crystal; system; functional; remark; result
the gas-phase reaction AlH2(SMe) → AlH + MeSH; -; ωB97M(2)//PBE0-D3(BJ); "not checked against measurements; the program warned about an electronic state"; single-step barrier height in enthalpy at 298 K 272.8 kJ mol⁻¹
amorphous mixed oxide of indium, gallium and zinc in the atomic proportions 1:3:2; "O atom (bonded to 1 In and 2 Ga; 3.41 Å from the defect) at an O vacancy (charge 0; the missing O was bonded to 2 In, 1 Ga and 1 Zn; nearest metals In at 1.4 Å, Ga at 1.6 Å, In at 2.5 Å, Zn at 2.6 Å and Ga at 3.7 Å)"; DFT (r2SCAN); "not checked against measurements; a learned potential made the glass; with the core hole its sign may differ"; "ΔE_B(O 1s, initial state) with respect to the pristine-film O average -0.17 eV; initial-state contribution to the O 1s binding energy shift, referenced to the same atom with no defect present 0.06 eV"